DFT results

Calculations on the rock-salt ZrN(001) / bcc Mo(110) junction (listed from the bottom up, matched at 4:6 surface cells, strained by up to 1.5%, each crystal's close-packed rows turned from the last one's by 11°) with DFT-r2SCAN (remark: an idealized interface) yield a net Q$_{Bader}$/A of the bottom ZrN of 1.2 e/nm² and a net charge per unit area of the top Mo from Bader analysis of -1.2 e/nm².